Relaxed structures from a DFT study of the aqueous equilibrium [Co(H2O)6]²⁺ + C8H4O4²⁻ ⇌ [Co(C8H4O4)(H2O)5] + H2O; ligand, in any protonation state: phthalate

They can include metastable forms and fragments. Learned potentials proposed many of the starting structures.

A dissolved species (8 C, 1 Co, 14 H and 9 O atoms, quartet), relaxed in B3LYP-D4 in a continuum of water:
32
pbc="F F F"
Co 0.203 2.153 -0.462
O -0.171 -1.352 -2.258
C 0.52 -1.602 -1.234
O 1.724 -1.25 -1.068
C -0.107 -2.394 -0.103
C -0.307 -3.772 -0.242
C -0.801 -4.526 0.828
C -1.093 -3.908 2.048
C -0.893 -2.533 2.195
C -0.413 -1.768 1.124
C -0.265 -0.278 1.258
O -0.585 0.396 0.223
O 0.144 0.226 2.333
H -0.062 -4.26 -1.188
H -0.954 -5.602 0.708
H -1.48 -4.495 2.884
H -1.129 -2.039 3.14
O -1.734 3.076 -0.457
O 0.939 4.028 -1.162
O 2.147 1.327 -0.592
O -0.244 1.393 -2.428
O 0.643 2.738 1.551
H 0.341 1.719 -3.129
H 0.45 1.884 2.032
H 1.907 4.103 -1.19
H -1.728 4.047 -0.464
H 2.07 0.35 -0.778
H 2.666 1.407 0.223
H -2.287 2.819 -1.212
H -0.176 0.404 -2.462
H 0.633 4.307 -2.04
H 0.04 3.401 1.923

A dissolved species (8 C, 1 Co, 12 H and 8 O atoms, quartet), relaxed in B3LYP-D4 in a continuum of water:
29
pbc="F F F"
Co -0.831 -1.222 1.359
O -1.198 -0.904 -2.1
C -0.181 -0.608 -1.428
O 0.264 -1.317 -0.46
C 0.551 0.671 -1.746
C 0.849 0.991 -3.076
C 1.552 2.159 -3.384
C 1.955 3.022 -2.36
C 1.659 2.712 -1.03
C 0.953 1.545 -0.712
C 0.615 1.241 0.725
O -0.577 0.854 0.981
O 1.515 1.353 1.592
H 0.54 0.31 -3.872
H 1.787 2.394 -4.425
H 2.499 3.939 -2.596
H 1.963 3.387 -0.227
O 0.839 -1.042 2.689
O -2.579 -1.528 0.156
O -0.729 -3.318 1.63
O -2.103 -0.857 3.009
H 1.248 -0.163 2.492
H 1.539 -1.698 2.547
H -3.292 -0.888 0.31
H -2.29 -1.388 -0.78
H -0.851 -3.647 2.536
H -1.337 -3.837 1.078
H -1.654 -0.588 3.827
H -2.706 -1.574 3.264

A dissolved species (8 C, 1 Co, 14 H and 9 O atoms, quartet), relaxed in B3LYP-D4 in a continuum of water:
32
pbc="F F F"
Co 0.576 -2.135 0.396
O -1.365 0.08 -2.009
C -1.733 0.651 -0.94
O -2.575 0.185 -0.126
C -1.107 2.003 -0.66
C -1.855 3.171 -0.852
C -1.259 4.426 -0.689
C 0.091 4.524 -0.34
C 0.844 3.363 -0.148
C 0.253 2.102 -0.294
C 1.038 0.85 -0.018
O 0.372 -0.098 0.506
O 2.263 0.788 -0.298
H -2.905 3.097 -1.144
H -1.853 5.331 -0.842
H 0.557 5.504 -0.212
H 1.896 3.43 0.138
O 0.752 -4.246 0.247
O 2.666 -1.829 0.108
O 0.927 -2.355 2.505
O -1.553 -2.274 0.624
O 0.238 -2.011 -1.707
H 1.047 -4.705 1.05
H -0.05 -4.713 -0.04
H 2.71 -0.839 -0.027
H 3.216 -2.023 0.883
H 0.215 -2.798 2.995
H 1.059 -1.507 2.959
H -2.003 -1.427 0.37
H -1.87 -2.489 1.514
H -0.197 -2.799 -2.069
H -0.394 -1.258 -1.88

A dissolved species (8 C, 1 Co, 14 H and 9 O atoms, quartet), relaxed in B3LYP-D4 in a continuum of water:
32
pbc="F F F"
Co 0.162 2.166 -0.366
O -0.166 -1.306 -2.254
C 0.537 -1.569 -1.242
O 1.739 -1.208 -1.08
C -0.069 -2.396 -0.124
C -0.239 -3.775 -0.292
C -0.713 -4.564 0.761
C -1.015 -3.98 1.996
C -0.846 -2.604 2.172
C -0.386 -1.804 1.118
C -0.274 -0.315 1.286
O -0.579 0.371 0.255
O 0.093 0.177 2.382
H 0.014 -4.236 -1.25
H -0.843 -5.639 0.617
H -1.386 -4.595 2.819
H -1.091 -2.137 3.129
O -1.788 3.063 -0.373
O 0.904 4.041 -1.051
O 2.12 1.327 -0.38
O -0.254 1.444 -2.353
O 0.511 2.731 1.668
H 0.328 1.794 -3.045
H 0.345 1.859 2.126
H 1.858 4.183 -0.938
H -1.801 4.027 -0.486
H 2.743 1.771 -0.975
H 2.058 0.385 -0.698
H -2.371 2.716 -1.068
H -0.179 0.456 -2.412
H 0.718 4.256 -1.979
H -0.131 3.358 2.037

A dissolved species with 12 outer waters (8 C, 1 Co, 38 H and 21 O atoms, quartet), relaxed in B3LYP-D4 in a continuum of water:
68
pbc="F F F"
Co 0.368 1.337 0.251
O 0.432 -1.991 -2.06
C 0.921 -2.316 -0.943
O 2.06 -1.953 -0.529
C 0.128 -3.238 -0.04
C 0.087 -4.604 -0.343
C -0.561 -5.5 0.512
C -1.169 -5.039 1.685
C -1.132 -3.679 1.995
C -0.498 -2.771 1.135
C -0.525 -1.308 1.444
O -0.527 -0.524 0.436
O -0.554 -0.906 2.634
H 0.578 -4.969 -1.248
H -0.586 -6.563 0.263
H -1.676 -5.739 2.354
H -1.616 -3.306 2.899
O -1.415 2.254 -0.549
O 1.334 3.191 -0.075
O 2.172 0.416 0.923
O 0.837 0.745 -1.813
O -0.242 1.74 2.273
H 1.813 0.657 -1.938
H -0.385 0.806 2.588
H 2.277 3.007 -0.306
H -1.189 2.939 -1.222
H 2.206 -0.486 0.533
H 2.377 0.326 1.899
H -1.977 1.563 -0.972
H 0.538 -0.184 -1.962
H 0.933 3.646 -0.849
H -1.151 2.141 2.255
O -0.242 4.097 -2.179
H -0.128 3.56 -3
H -0.554 4.971 -2.455
O -4.138 0.321 1.368
H -3.811 0.126 0.46
H -5.099 0.402 1.279
O -2.76 -0.081 -1.019
H -2.697 -0.631 -1.839
H -1.983 -0.384 -0.496
O -1.659 0.224 -5.127
H -1.079 0.939 -4.771
H -2.493 0.666 -5.349
O 2.825 0.265 3.494
H 2.442 1.108 3.83
H 2.301 -0.457 3.914
O 1.635 2.714 4.025
H 1.229 2.854 4.894
H 0.889 2.463 3.429
O -2.748 2.705 1.837
H -2.399 2.777 0.922
H -3.3 1.89 1.787
O -2.106 -1.681 -3.139
H -1.228 -1.878 -2.738
H -1.92 -1.033 -3.858
O 0.064 2.114 -4.036
H 0.833 2.192 -4.622
H 0.379 1.587 -3.257
O 3.861 2.149 -0.404
H 3.908 1.633 -1.23
H 3.436 1.501 0.203
O 1.277 -1.853 4.412
H 0.521 -1.612 3.823
H 0.927 -1.788 5.313
O 3.416 -0.157 -2.107
H 3.005 -0.901 -1.593
H 3.538 -0.499 -3.005
